DFT results

Within r2SCAN, Pd at the Σ13 (431)[-111] symmetric tilt grain boundary in bcc Mo (most stable site, one solute atom per 1.01 nm²) is found to have a closest Pd-Mo separation at the solute atom of 2.52 angstrom, a Bader charge of the palladium solute of -1.04 e and a Pd solute Voronoi volume of 15.9 Å3.